First-principles data

Q: What does TASK give for hexagonal Fe6SiGe2 (space group P-62m)?
A: The D(E) averaged from about 0.4 eV below to about 0.4 eV above EF is 0.494 states/eV per atom, the spin polarization near the Fermi level is -51.16 % and the largest on-site spin moment is 2.660 μ_B.

Q: What does PET-OMat-S (machine-learned potential) give for neutral Ir on the Ni site (Ir_Ni) (5-fold site) in tetragonal La2Ni3IrGe4 (space group P4mm) (30-atom supercell, referenced to the pure elements)?
A: The formation energy E_f is -0.14 eV.

Q: What does AM05 give for the (001) surface of Au6Ag5In (space group Immm) (6.1 Å film) (remark: doubtful: it includes the strain energy of another functional's geometry)?
A: The specific surface energy is 1.34 J/m^2.

Q: What does PBEsol give for a neutral vacant Ni site (Vac_Ni) (site 2 of 5) in tetragonal MoNi14Ge (space group P4/mmm) (32-atom supercell)?
A: The D(E) averaged from about 0.4 eV below to about 0.4 eV above EF is 1.327 states/eV per atom, the spin polarization near the Fermi level is -30.15 %, the net magnetic moment of the simulation cell (spin only) is 7.606 μ_B and the largest on-site spin moment is 0.586 μ_B.

Q: What does RS-DDH give for monoclinic ordered Hf0.5Ti0.5GeO4 (space group Cm)?
A: The calculated widest band gap in the vicinity of the Fermi level is 5.217 eV and the calculated E_gap (HOMO-LUMO) is 5.217 eV.

Q: What does HSE06 give for a (001) thin film of RuGaO4 (t_film ≈ 8 Å, surface ∥ parent {101}_tet, Se replacing the outermost O)?
A: The calculated band-gap energy is 0.00 eV.

Q: What does r²SCAN give for the (100) surface plane of tetragonal MnCo5Zn2 (space group I4/mmm) (10.0-Å-thick slab)?
A: The net magnetic moment μ is 1.48 μB per atom.

Q: What does r²SCAN give for a N dopant on a S site (N_S) (3-fold site) in rhombohedral MgTi4S8 (space group R-3m) (site fraction 1/32)?
A: The a-axis length is 6.833 angstrom, the unit cell dimension c is 18.49 angstrom, the average bond length at the dopant site (3 nearest neighbors) is 1.921 angstrom and the lattice volume change on a per-atom basis is -0.320 %.

Task: estimate the vdW-DF-C09 result for ScTeI (space group P3m1).
Answer: calculated widest band gap in the vicinity of the Fermi level 1.268 eV and calculated E_gap (HOMO-LUMO) 1.268 eV

Q: What does SG4 give for the (001) surface plane of B-Ta2O5 (5.4-Å-thick slab)?
A: The electron affinity is 4.69 eV.
In experiments on Ta2O5 (phase not stated), the electron affinity is 3.3 eV.

Q: What does MACE-MPA-0 (machine-learned potential) give for monoclinic ordered Y2Hf0.5Zr0.5As2.5P0.5 (space group Cm)?
A: The bulk modulus B is 92 GPa.

Q: What does r2SCAN+D3(BJ)-ATM give for the (10-10) surface of GaAl2P3 (space group P31m) (11.6 Å film)?
A: The electron affinity is 3.84 eV.

Task: estimate the vdW-DF-cx result for a Ta dopant on a Ti site (Ta_Ti) in trigonal TiMoSTe3 (space group P3m1) (site fraction 1/4) (remark: doubtful: it includes the strain energy of another functional's geometry).
Answer: energy of substitution 0.91 eV

Q: What does HSE06 give for a neutral H interstitial in Cu6InSi (space group Pmm2) (32-atom cell, from the pure elements) (remark: doubtful: it includes the strain energy of another functional's geometry)?
A: The formation energy E_f is 0.84 eV.

Task: estimate the PET-MAD-S 1.6 (machine-learned potential) result for neutral As on the In site (As_In) (site 1 of 4) in rhombohedral ordered In0.8Ga0.2As0.2Sb0.8 (space group R3m) (30-atom supercell, referenced to the pure elements).
Answer: formation energy E_f 1.42 eV

Task: estimate the HSE06 result for the (10-10) surface of Ta2Mo2CN (space group P-3m1) (13.4 Å film).
Answer: D(E) averaged from about 0.2 eV below to about 0.2 eV above EF 0.508 states/eV per atom

Task: estimate the r²SCAN result for neutral Ni on the Au site (Ni_Au) in tetragonal Mg2NiAu4 (space group I4/mmm) (28-atom supercell, referenced to the pure elements).
Answer: formation energy E_f 0.70 eV

Task: estimate the r²SCAN result for a Sn dopant on a Si site (Sn_Si) (4-fold site) in orthorhombic Ca2CuZn4Si3 (space group C222) (site fraction 1/9).
Answer: a-axis length 5.757 angstrom, cell parameter along the b axis 5.776 angstrom, unit cell dimension c 10.71 angstrom, average bond length at the dopant site (4 nearest neighbors) 2.636 angstrom and lattice volume change on a per-atom basis 2.061 %

Q: What does PBEsol give for monoclinic W2NiIr3Co2 (space group Pm)?
A: The ρ is 17.93 g/cm3, the average nearest-neighbour interatomic distance is 2.564 angstrom, the a-axis length is 5.276 angstrom, the cell parameter along the b axis is 4.250 angstrom, the unit cell dimension c is 5.302 angstrom and the lattice angle β of the conventional cell is 119.2 °.

Task: estimate the TASK result for neutral As on the Pd site (As_Pd) (next to 3 As, 8 Pd and 1 Pt) in triclinic PtPd8As2 (space group P-1) (33-atom supercell).
Answer: D(E) averaged from about 0.4 eV below to about 0.4 eV above EF 0.551 states/eV per atom

Task: estimate the HSE06 result for neutral Sr on the Rb site (Sr_Rb) in tetragonal Rb2SrCdAs2 (space group P-4m2) (24-atom supercell).
Answer: calculated widest band gap in the vicinity of the Fermi level 0.751 eV and calculated E_gap (HOMO-LUMO) 0.000 eV

Task: estimate the TPSSh result for a neutral H interstitial defect (H_i) in trigonal Li2TiN2 (space group P-3m1) (45-atom supercell) (remark: doubtful: the moment doesn't fit the electron count, so bands are partly filled on this k-mesh).
Answer: calculated widest band gap in the vicinity of the Fermi level 0.219 eV, calculated E_gap (HOMO-LUMO) 0.000 eV, net magnetic moment of the simulation cell (spin only) 0.750 μ_B and largest on-site spin moment 0.174 μ_B

Q: What does SOGGA give for rhombohedral ordered K0.5Na0.5TcCl6 (space group R-3m) (remark: doubtful: it includes the strain energy of another functional's geometry)?
A: The mixing energy relative to KTcCl6 and NaTcCl6 in the R-3m structure is -8.080 meV per atom.

Task: estimate the HSEsol result for tetragonal Sc3Pd2Zn (space group P4/mmm).
Answer: D(E) averaged from about 0.2 eV below to about 0.2 eV above EF 0.432 states/eV per atom